First-principles data

With r²SCAN, we obtain for Cs3Ni2O5 in #65 (remark: the magnetic order is undecided) a largest atomic moment of 0.78 μB, a magnetisation of 0.14 T, a size of the spin polarisation at Fermi level of 100 % and a lead of parallel spins over the best other order of 2 meV per magnetic atom. With HSE, we obtain for Mg4Co2GeO8 in #139 a calculated least direct gap of 4.45 eV and a density of 4.63 g/cm³. With r2SCAN+rVV10, we obtain for LiLaI2 in #194 a calculated band gap of 0.0 eV. Calculations on KNi2AlO6 in C2/m with r2SCAN+rVV10 yield a net moment of 0.0 μB per atom.